Computed values

[HSE06 hybrid DFT] tetragonal intermetallic RhPt in I4_1/amd, (110)-oriented surface, 8.2 Å thick layer (remark: doubtful: it includes the strain energy of another functional's geometry): surface energy = 2.32 J/m²
[DFT (PBEsol)] trigonal Hf2Nb4CN5 in P3m1, neutral Nb vacancy defect (site 1 of 4), 48-site supercell, all Δμ = 0 relative to the elemental phases: formation energy = 4.49 eV
[PET-OMAD-S (machine-learned potential)] Ba4In2TeSe7 in P1: shear modulus (Hill average) = 14.26 GPa, Young's modulus (Hill average) = 37.20 GPa, highest zone-centre vibration of the computed cell = 227.8 cm⁻¹, Poisson's ratio (Hill average) = 0.304, longitudinal speed of sound in a polycrystal = 3.026 km/s, transverse speed of sound in a polycrystal = 1.606 km/s
[DFT (PBEsol)] monoclinic Ca2MnGaO5 (calcium manganese gallium oxide) in Cm, substitutional P on the O site (next to 1 Ga), 1/20 substitution: density of states within about 0.4 eV of the Fermi level = 0.093 states/eV per atom, spin polarisation near the Fermi level = 74.04 %, net spin moment of the cell = 14.99 μB, largest spin moment on one atom = 3.331 μB
[BLYP] RhSbO4 in P21/c, (010) surface, 4.6 Å film: ionization energy = 6.82 eV
[SevenNet-0 (machine-learned potential)] kesterite Cu2ZnSnSe4 in I-4, substitutional Re on the Sn site, 1/5 substitution: substitution energy = 1.60 eV
[DFT-LDA] tetragonal intermetallic V2WRh in P4/mmm (remark: doubtful): mean Fermi velocity = 2.601 10⁵ m/s
[DFT-LDA] rhombohedral intermetallic CoNi in R-3m, substitutional Cu on the Co site, x_Cu = 25%: density of states within about 0.4 eV of the Fermi level = 1.284 states/eV per atom, spin polarisation near the Fermi level = -53.66 %, net spin moment of the cell = 6.93 μB, largest spin moment on one atom = 1.570 μB